Computed values

| Compound | Space group | System | Theory | Remark | Result |
|---|---|---|---|---|---|
| perovskite KZnF3 | Pm-3m | Ba substituting for K, 1 in 8 | PBEsol | doubtful | net spin magnetization integrated over the cell 0.263 μB; largest atomic spin magnetic moment 0.013 μB |
| dinickel orthosilicate (Ni$_2$SiO$_4$) | Fd$\bar{3}$m | Na$_\text{Si}$, 1 in every 8 substituted | r2SCAN+rVV10 | - | net spin magnetization integrated over the cell 29 μB; largest atomic spin magnetic moment 1.679 μB |
| FeBi2HfO6 | P21/c | Pb substituting for Bi, 1 in 8 | r²SCAN | - | net spin magnetization integrated over the cell 17 μB; largest atomic spin magnetic moment 3.752 μB |
| phenacite-type trigermanium tetranitride | - | Mn$_\text{Ge}$, 1 in every 18 substituted | DSH | - | net spin magnetization integrated over the cell 3 μB; largest atomic spin magnetic moment 3.522 μB |
| copper(II) metasilicate (CuSiO$_3$) | Pmma | Mo$_\text{Si}$, 1 in every 8 substituted | r2SCAN+rVV10 | not the ground state; doubtful | net spin magnetization integrated over the cell 7.948 μB; largest atomic spin magnetic moment 0.717 μB |
| ReCs$_3$O$_4$ | I$\bar{4}$2m | Ba$_\text{Cs}$ (site 1 of 2), 1 in every 12 substituted | PBEsol | - | net spin magnetization integrated over the cell 1 μB; largest atomic spin magnetic moment 0.157 μB |
| AlGa$_3$Se$_4$ | P3m1 | As$_\text{Se}$ (site 5 of 8), 1 in every 24 substituted | r2SCAN+D3(BJ) | doubtful | net spin magnetization integrated over the cell 0.125 μB; largest atomic spin magnetic moment 0.035 μB |
| SrCsN$_9$ | C2/c | C$_\text{N}$ (site 2 of 5), 1 in every 36 substituted | PBEsol | - | net spin magnetization integrated over the cell 1 μB; largest atomic spin magnetic moment 0.251 μB |
| zircon scandium orthovanadate | - | La$_\text{V}$, 12.5% La doping | PBEsol | doubtful: the cell isn't fully relaxed | net spin magnetization integrated over the cell 0.000 μB; largest atomic spin magnetic moment 0.000 μB |
| CuBSSe | Cc | Cl substituting for S, 1 in 10 | r2SCAN+D3(BJ)-ATM | - | net spin magnetization integrated over the cell 1 μB; largest atomic spin magnetic moment 0.227 μB |
| sulfur(VI) oxide (SO$_3$) | P2$_1$/c | Sb$_\text{S}$, 12.5% Sb doping | r2SCAN+D3(BJ) | - | net spin magnetization integrated over the cell 1 μB; largest atomic spin magnetic moment 0.802 μB |
| AlGaMg$_3$N$_4$ | Cc | v$_\text{Mg}^{×}$ (site 3 of 3), supercell of 36 atoms | HSE06 | doubtful | net spin magnetization integrated over the cell 2 μB |